Simulation summary

orthorhombic Mg3Rh2Au in Cmmm (same cell size and shape as Mg3Rh2Ni) was studied in r2SCAN meta-GGA, where its intrinsic resistivity at 300 K equals 4 micro-ohm cm.

monoclinic CuRuCo4Ni4 in P2/m was studied in r2SCAN meta-GGA, where its atomic volume equals 11 A^3/atom.

tetragonal tin carbide (SnC) in P4_2/mnm ([001] axis strained uniaxially by +0.5%) was studied in DFT (PBEsol), where its computed minimum direct band gap equals 1.006 eV.

Within HISS, monoclinic Pt2InF8 in C2/m (+2% isotropic strain within the (010) plane) is found to have a near-Fermi-level density of states (DOS, window half-width ≈ 0.4 eV) of 0.166 states/eV per atom.